{"formula": "a free-standing (101) film of 8 cation layers cut from polar orthorhombic (Pca21) ZrO2", "case": "polar axis c, with 1 × (O added as a peroxide) on each face per 37 Å² cell", "xc": "one-shot HSE06 on r2SCAN+rVV10 orbitals and geometries", "remark": "not checked against measurements; includes the effect of the field from its faces' net charge; it may have no barrier to the lower form; only metastable", "slab energy in excess of the bulk crystal and free O2 at 0 K, divided by the total area of both surfaces [J m-2]": 1.817, "energy measured from the monoclinic (P21/c) bulk and a reservoir of free O2 at 0 K [meV per cation]": 588.0}